{"compound": "BaCuAgO2", "space_group": "C2/c", "method": "HSE03", "calculated bandgap [eV]": 2.95}
{"compound": "MnPdTe₂", "space_group": "R3m", "system": "two-dimensional crystal, 2 layers", "method": "LDA", "calculated bandgap [eV]": 0.00}
{"compound": "ZrIr₄Sn₆", "system": "thin film exposing the (001) face, about 10 Å thick (on the ordered crystal's own axes), with Pb for the outermost Sn", "method": "LDA", "calculated bandgap [eV]": 0.00}
{"compound": "Mg6Ir2Rh", "space_group": "P-3m1", "system": "(10-10) surface, 7.8 Å film", "method": "HSE06", "calculated bandgap [eV]": 0.00}
{"compound": "CaAuBi₂", "space_group": "P4/nmm", "method": "PBEsol", "calculated bandgap [eV]": 0.00}
{"compound": "ZrMnPt2", "space_group": "I4/mmm", "system": "(100) surface, 10.0 Å film", "method": "HSE06", "calculated bandgap [eV]": 0.00}
{"compound": "Hg₆AsP₃Cl₄", "space_group": "P1", "method": "GW (G0W0 from r²SCAN)", "calculated bandgap [eV]": 1.98}
{"compound": "Co₂AgSb₄", "space_group": "C2/m", "method": "PBEsol", "calculated bandgap [eV]": 0.00}